Calculated properties

Calculations on CrMo2TiN4 in P3m1 with r2SCAN meta-GGA yield a V/N of 9.5 A^3/atom.

With DFT (PBEsol), we obtain for fluorite calcium fluoride (biaxially strained by -1.5% in the (110) plane) a hole conductivity effective mass (directional harmonic mean) of 1.845 mₑ, an E_strain of 2.839 meV per atom and an average in-plane normal stress (+ tensile, − compressive) of -2.351 GPa.